Simulation summary

PET-MAD-S 1.6+D3(BJ) (machine-learned potential) gives an orthorhombic ordered Ga0.6Al0.4P(100) slab [Imm2, no. 44] (d_slab = 7.7 Å) a surface energy of 1.08 J/m².

DFT-PBEsol gives an orthorhombic ScRhAs(001) slab [Pnma, no. 62] (d_slab = 11.2 Å) a surface energy of 1.86 J/m².

PET-OMat-S (machine-learned potential) predicts that a monoclinic LaGa3(001) slab [C2/m, no. 12] (d_slab = 13.9 Å) has a surface energy of 0.85 J/m².

DFT-PBEsol gives a tetragonal IrCo2Al(110) slab [P4/mmm, no. 123] (d_slab = 3.7 Å) a surface energy of 2.66 J/m².

DFT (LDA) predicts that a cubic K2NiF6(110) slab [Fm-3m, no. 225] (d_slab = 11.4 Å) has a surface energy of 0.39 J/m².

WC gives the (100) surface of CoNiInSb [P21] (9.7 Å film) (remark: doubtful: it includes the strain energy of another functional's geometry) a surface energy of 0.92 J/m².

sX-LDA predicts that the (110) surface of BaSrPt [F-43m] (15.8 Å film) (remark: doubtful: it includes the strain energy of another functional's geometry) has a surface energy of 0.48 J/m².

HSE12s predicts that a tetragonal MgZrRh(100) slab [P4/nmm, no. 129] (d_slab = 6.5 Å) (remark: doubtful: it includes the strain energy of another functional's geometry) has a surface energy of 1.58 J/m².

DFT (LDA) predicts that a NaCl-type SnSe(110) slab (d_slab = 12.6 Å) (remark: doubtful: it includes the strain energy of another functional's geometry) has a surface energy of 0.44 J/m².

DFT-r2SCAN predicts that a rhombohedral Y3C2(11-20) slab [R-3m, no. 166] (d_slab = 9.0 Å) has a surface energy of 1.57 J/m².

r²SCAN+D3(BJ) predicts that the (10-10) surface of ScAgGa [P-62m] (6.4 Å film) has a surface energy of 1.76 J/m².

DFT-r2SCAN gives a hexagonal Y3PtAl3Ge2(10-10) slab [P-62m, no. 189] (d_slab = 18.0 Å) a surface energy of 1.06 J/m².

DFT-PBEsol predicts that a tetragonal Sc2IrAl(110) slab [P4/mmm, no. 123] (d_slab = 9.3 Å) has a surface energy of 1.56 J/m².

DFT-PBEsol gives the (010) surface of Ba2LaO3 [Immm] (10.6 Å film) a surface energy of 0.42 J/m².

WC predicts that a monoclinic RhCo4Pt3(010) slab [C2/m, no. 12] (d_slab = 4.0 Å) (remark: doubtful: it includes the strain energy of another functional's geometry) has a surface energy of 2.71 J/m².

DFT-r2SCAN predicts that the (100) surface of MoPt2 [Immm] (8.2 Å film) has a surface energy of 2.51 J/m².

MACE-MPA-0 (machine-learned potential) predicts that the (11-20) surface of MgYPt2Si2 [P-3m1] (4.2 Å film) has a surface energy of 1.29 J/m².

PET-MAD-S 1.6+D3(BJ) (machine-learned potential) gives a tetragonal FrRb2TaTe4(001) slab [I-42m, no. 121] (d_slab = 9.2 Å) a surface energy of 0.19 J/m².

BEEF-vdW predicts that a tetragonal ReGa3(100) slab [P42/mnm, no. 136] (d_slab = 9.7 Å) (remark: doubtful: it includes the strain energy of another functional's geometry) has a surface energy of 1.52 J/m².

SevenNet-0 (machine-learned potential) gives a monoclinic Fe5Pt5Pd2(100) slab [C2/m, no. 12] (d_slab = 18.1 Å) a surface energy of 1.60 J/m².

DFT-r2SCAN predicts that an orthorhombic CsLi2Sb(100) slab [Pmmn, no. 59] (d_slab = 9.5 Å) has a surface energy of 0.44 J/m².

DFT-PBEsol gives a tetragonal Ir3ZnGa2(110) slab [P4/mmm, no. 123] (d_slab = 6.4 Å) a surface energy of 1.92 J/m².

optPBE-vdW gives a tetragonal Pt4AgCu5(101) slab [P4/mmm, no. 123] (d_slab = 8.1 Å) (remark: doubtful: it includes the strain energy of another functional's geometry) a surface energy of 1.73 J/m².

DFT-PBEsol gives a trigonal Ni3Cu5In4(10-10) slab [P-3m1, no. 164] (d_slab = 7.4 Å) a surface energy of 1.29 J/m².

DFT-r2SCAN predicts that a monoclinic In2Se(100) slab [C2/m, no. 12] (d_slab = 9.1 Å) (remark: doubtful: it includes the strain energy of another functional's geometry) has a surface energy of 0.31 J/m².

r²SCAN+SOC predicts that a tetragonal V4Pd5(001) slab [I4/mmm, no. 139] (d_slab = 7.4 Å) (remark: doubtful: it includes the strain energy of another functional's geometry) has a surface energy of 1.97 J/m².

HSE12 predicts that an orthorhombic Ba2Se3(010) slab [Cmc21, no. 36] (d_slab = 17.6 Å) (remark: doubtful: it includes the strain energy of another functional's geometry) has a surface energy of 0.29 J/m².

BEEF-vdW gives a rhombohedral In4AlN3P2(11-20) slab [R3m, no. 160] (d_slab = 3.7 Å) (remark: doubtful: it includes the strain energy of another functional's geometry) a surface energy of 0.37 J/m².

DFT-HSE06 gives a rhombohedral La2PTe(11-20) slab [R3m, no. 160] (d_slab = 12.7 Å) (remark: doubtful: it includes the strain energy of another functional's geometry) a surface energy of 0.94 J/m².

HSEsol predicts that a monoclinic Ni7Cu3(100) slab [C2/m, no. 12] (d_slab = 12.3 Å) (remark: doubtful: it includes the strain energy of another functional's geometry) has a surface energy of 1.34 J/m².

DFT (LDA) predicts that a trigonal CaPb2Te3(11-20) slab [P-3m1, no. 164] (d_slab = 11.3 Å) (remark: doubtful: it includes the strain energy of another functional's geometry) has a surface energy of 0.58 J/m².

DFT-r2SCAN gives a monoclinic CdHg4ZnS6(010) slab [Cm, no. 8] (d_slab = 18.4 Å) a surface energy of 0.25 J/m².